Computed values

hydroxyl-covered monoclinic ZrO2(-111) with a bridging OH density of 4.5 × 10¹⁴ cm⁻², C atom (bonded to 3 H and O) of intact adsorbed SiMe3(OMe), 0.75 nm⁻² coverage / HSE06 ΔSCF on r²SCAN+rVV10 geometries (remark: its lab check passed, but had no case like this; a bond of the surface opens) / C 1s binding energy (referenced to the vacuum level of the adsorbate-free surface, calibrated to one measured line) 291.20 eV
amorphous Ni60Nb40 with one added P atom, relaxed from the largest voids, site-averaged / r²SCAN (remark: a learned potential made the glass) / net atomic charge of P from Bader analysis, saddle point of the easiest hop -0.89 e / Bader volume of P at the transition state of the easiest hop 14.5 Å^3 / magnetic moment on P at the transition state for the lowest-energy-barrier hop 0 Bohr magnetons / minimum P–neighbour separation at the saddle point of the most facile hop 2.10 Å